Computed values

When SrSc₂S₄ (Pnma, orthorhombic) is calculated with DFT (r2SCAN), the rms displacement along one axis at 298 K (Sr) is 0.092 Å, the rms displacement along one axis at 298 K (Sc) is 0.084 Å and the rms displacement along one axis at 298 K (S) is 0.085 Å.

When NaDyNiWO₆ (P2₁, monoclinic) is calculated with r²SCAN+U, the rms displacement along one axis at 298 K (Na) is 0.111 Å, the rms displacement along one axis at 298 K (Dy) is 0.066 Å, the rms displacement along one axis at 298 K (Ni) is 0.065 Å, the rms displacement along one axis at 298 K (W) is 0.056 Å and the rms displacement along one axis at 298 K (O) is 0.079 Å.

We ran DFT (r2SCAN) on LaPtGe₂ (Cmcm, orthorhombic) and found that its rms displacement along one axis at 298 K (La) is 0.081 Å, its rms displacement along one axis at 298 K (Pt) is 0.078 Å and its rms displacement along one axis at 298 K (Ge) is 0.090 Å.

When Y₄IrIn (F4̄3m, cubic) is calculated with DFT (r2SCAN), the rms displacement along one axis at 298 K (Y) is 0.098 Å, the rms displacement along one axis at 298 K (Ir) is 0.095 Å and the rms displacement along one axis at 298 K (In) is 0.097 Å.

We ran DFT (r2SCAN) on Fe₂As (P4/nmm, tetragonal) and found that its rms displacement along one axis at 298 K (Fe) is 0.093 Å and its rms displacement along one axis at 298 K (As) is 0.084 Å.

When LiNbO3-type MnTiO₃ is calculated with r²SCAN+U, the rms displacement along one axis at 298 K (Mn) is 0.078 Å, the rms displacement along one axis at 298 K (Ti) is 0.062 Å and the rms displacement along one axis at 298 K (O) is 0.076 Å.

When ZnMoO4 (P-1) is calculated with DFT (r2SCAN), the rms displacement along one axis at 298 K (Zn) is 0.093 Å, the rms displacement along one axis at 298 K (Mo) is 0.085 Å and the rms displacement along one axis at 298 K (O) is 0.123 Å.

When Zn₂GaTaN₄ (Pmn2₁, orthorhombic) is calculated with DFT (r2SCAN), the rms displacement along one axis at 298 K (Zn) is 0.076 Å, the rms displacement along one axis at 298 K (Ga) is 0.065 Å, the rms displacement along one axis at 298 K (Ta) is 0.057 Å and the rms displacement along one axis at 298 K (N) is 0.071 Å.

We ran r²SCAN+U on Mn₃CrO₈ (P6₃mc, hexagonal) and found that its rms displacement along one axis at 298 K (Mn) is 0.057 Å, its rms displacement along one axis at 298 K (Cr) is 0.059 Å and its rms displacement along one axis at 298 K (O) is 0.068 Å.

When Bi₂CoRuO₈ (Cmmm, orthorhombic) is calculated with r²SCAN+U, the rms displacement along one axis at 298 K (Bi) is 0.063 Å, the rms displacement along one axis at 298 K (Co) is 0.072 Å, the rms displacement along one axis at 298 K (Ru) is 0.056 Å and the rms displacement along one axis at 298 K (O) is 0.085 Å.

We ran r²SCAN+U on kröhnkite-type Na₂Mn(SO₄)₂·2H₂O and found that its rms displacement along one axis at 298 K (Na) is 0.167 Å, its rms displacement along one axis at 298 K (Mn) is 0.109 Å, its rms displacement along one axis at 298 K (H) is 0.168 Å, its rms displacement along one axis at 298 K (S) is 0.097 Å and its rms displacement along one axis at 298 K (O) is 0.124 Å.

When Cu₂HgSiS₄ (I4̄2m, tetragonal) is calculated with DFT (r2SCAN), the rms displacement along one axis at 298 K (Cu) is 0.128 Å, the rms displacement along one axis at 298 K (Hg) is 0.139 Å, the rms displacement along one axis at 298 K (Si) is 0.085 Å and the rms displacement along one axis at 298 K (S) is 0.096 Å.